| Crystal | System | Theory | Remark | Result |
|---|---|---|---|---|
| amorphous Si3N4 with 4.3 NH2 and 4.3 NH per 100 Å² of surface | Hf(NO3)4 adsorbed on a full inhibitor layer of acetylacetone (enol) (bound by Hacac + NH2* → C5H7O2* + NH3; 3.4 per nm²), slab cell with a surface area of 1.16 nm² | transition-state theory on rev-vdW-DF2//r2SCAN+rVV10 | not checked against measurements; one patch of a glass that a learned potential made; the slab has a lower form; with estimated vibrations | Arrhenius E_des for intact molecular desorption at 250 °C 1.36 eV; log10 of the molecular desorption rate constant in s⁻¹ at 150 °C 4.3; log10 of the molecular desorption rate constant in s⁻¹ at 250 °C 7.4; log10 of the molecular desorption rate constant in s⁻¹ at 350 °C 9.5 |
| amorphous SiO2 with 4.1 OH per 100 Å² of surface | (cyclopentadienyl)tris(dimethylamido)hafnium adsorbed on a full inhibitor layer of bis(dimethylamino)dimethylsilane (bound by SiMe2(NMe2)2 + H* → SiC4H12N* + C2H7N; 2.1 per nm²), slab cell with a surface area of 1.45 nm² | transition-state theory on ωB97M-V//r2SCAN+rVV10 | not checked against measurements; one patch of a glass that a learned potential made; the slab has a lower form; with estimated vibrations | Arrhenius E_des for intact molecular desorption at 250 °C 0.82 eV; log10 of the molecular desorption rate constant in s⁻¹ at 150 °C 9.4; log10 of the molecular desorption rate constant in s⁻¹ at 250 °C 11.3; log10 of the molecular desorption rate constant in s⁻¹ at 350 °C 12.5 |
| bare W(110) | HfCl4 adsorbed on a full inhibitor layer of pyrrole (bound by pyrrole → C4H4N* + ½ H2; 4.7 per nm²), 1.48 nm² cell | transition-state theory on r2SCAN+rVV10 | not checked against measurements; with estimated vibrations | Arrhenius E_des for intact molecular desorption at 250 °C 0.53 eV; log10 of the frequency factor for molecular desorption in s⁻¹ at 250 °C 16.5; log10 of the molecular desorption rate constant in s⁻¹ at 150 °C 10.1; log10 of the molecular desorption rate constant in s⁻¹ at 250 °C 11.3; log10 of the molecular desorption rate constant in s⁻¹ at 350 °C 12.2 |